DFT results

* gamma′-Ni3Al (Pm-3m): r²SCAN lowest zone-centre optic mode frequency (negative when imaginary) 217.9 cm^-1
* Ga7Zr (#225): HSE lowest zone-centre optic mode frequency (negative when imaginary) -34.67 cm^-1
* Ti3WPd2 (Cmmm): GGA-PBEsol lowest zone-centre optic mode frequency (negative when imaginary) 100.8 cm^-1
* CaLaPdZn2 (Imm2), +2.4% biaxial strain in the (100) plane, other dimensions held: SevenNet-l3i5 (machine-learned potential) lowest zone-centre optic mode frequency (negative when imaginary) 50.98 cm^-1
* delta′-Ti2N (I41/amd): r²SCAN lowest zone-centre optic mode frequency (negative when imaginary) 217.0 cm^-1
* Y2LiSn (P4/mmm): HSE lowest zone-centre optic mode frequency (negative when imaginary) 88.95 cm^-1
* Pt2Mo-type Ni2V, +1.6% (010) biaxial strain, out-of-plane dimension fixed: MACE-MPA-0 (machine-learned potential) lowest zone-centre optic mode frequency (negative when imaginary) 140.5 cm^-1
* AgPdLu2 (#123), under uniaxial strain of +1.5% in the [110] direction, other dimensions fixed: GGA-PBEsol lowest zone-centre optic mode frequency (negative when imaginary) 65.49 cm^-1